First-principles data

With DFT (r2SCAN), we obtain for a (101̄0)-oriented surface of CrNb₄S₈ in #194 (half a layer of Nb termination above 2 S, 2 S, CrNb₂, 2 S, 2 S, 2 Nb and 2 S) a WF of 4.03 eV.
Calculations on a (101)-oriented surface of BaYMn₂O₅ in #123 (half a layer of Ba termination above O) with DFT (r2SCAN) yield a WF of 2.47 eV.
With DFT (r2SCAN), we obtain for a (101̄0)-oriented surface of UPdGa in #189 (half a layer of Ga termination above Pd) a WF of 3.95 eV.
Calculations on the (001) surface of AgCoTe4 in C2/m (ending in Te over Te and Co) with r2SCAN+rVV10 yield a WF of 4.93 eV.
With DFT (r2SCAN), we obtain for the (10-10) surface of Zr6InSn in P-6m2 (ending in ZrIn over 2 Zr) a WF of 3.93 eV.
Calculations on a (112̄1)-oriented surface of HfMnGe in #189 (2 Ge termination above 2 Hf) with DFT (r2SCAN) yield a WF of 4.37 eV.
With DFT (r2SCAN), we obtain for a (110)-oriented surface of ScRhZn₄ in #216 (half a layer of Zn termination above ScRhZn₂) a WF of 4.26 eV.
Calculations on a (201̄)-oriented surface of Ti₅NbC₅ in #12 (Ti termination above NbC₃) with DFT (r2SCAN) yield a WF of 3.80 eV.
Calculations on a (110)-oriented surface of Sc₂Fe₃Si₅ in #128 (Sc termination above Si) with DFT (r2SCAN) yield a WF of 3.76 eV.
Calculations on the (101) surface of Y14ScIn in P4/mmm (ending in Y7Sc over Y7In) with DFT (r2SCAN) yield a WF of 3.52 eV.
With r2SCAN+U, we obtain for a (001)-oriented surface of Cu₃GaV₄O₁₄ in #1 (Cu termination above O and O) a WF of 5.83 eV.
Calculations on a (100)-oriented surface of half-Heusler TiPtSn in #216 (Pt termination above TiSn) with DFT (r2SCAN) yield a WF of 4.37 eV.